DFT results

We ran DFT-r2SCAN on an In atom (bonded to 5 O; 3.98 Å from the defect) at an O vacancy holding one H (charge -1; as H on metal; the missing O was bonded to 1 Ga and 2 Zn; nearest metals Ga at 1.8 Å, Zn at 2.0 Å, Zn at 2.7 Å, Ga at 3.0 Å and Ga at 3.3 Å) in non-crystalline InGaZnO₄ formed by cooling at 3 kelvin per picosecond (remark: such values missed their lab check, which had only other elements; a learned potential made the glass; metals trap two of the electrons, and in HSE06 such forms are almost never as stable as charge +1; includes a lasting rearrangement of the glass) and found that its ¹¹⁵In NMR quadrupolar coupling parameter C_Q is 92 MHz and its electric field gradient asymmetry parameter is 0.62.